| crystal | symmetry | theory | R at λ = 450 nm [%] | R at λ = 550 nm [%] | R at λ = 633 nm [%] | R at λ = 650 nm [%] |
|---|---|---|---|---|---|---|
| MoNi2V | No. 123 | DFT-r2SCAN | 59 | 60 | 61 | 61 |